## FeMoSi2 (P21), (001) surface, 4.7 Å film
DFT (PBEsol) results
surface energy γ: 2.64 J m-2

## orthorhombic PbSnS2 (Amm2, orthorhombic)
DFT (r2SCAN) results
computed widest DOS gap near the Fermi level E_F: 0.811 eV
computed electronic gap between occupied and empty levels: 0.811 eV
experiment: PbSnS2 (Pnma): optical gap 1.05 eV

## (110)-oriented cubic CoFe surface (Pm-3m, cubic), film 11.9 angstroms in thickness
DFT (PBE) results
remark: doubtful: it includes the strain energy of another functional's geometry
surface energy γ: 2.27 J m-2

## (001)-oriented monoclinic Ta3Ge2Si4 surface (C2, monoclinic), film 20.0 angstroms in thickness
PW91 results
vacuum work function: 4.36 eV